formula, space group, system, method, remark, "shortest Fe–B separation, defect charge -1 [Å]"
monoclinic Al₇BN₈, No. 8, "iron interstitial defect (Feᵢ), an ordered alloy", DFT-r2SCAN, this charge state isn't settled, 1.67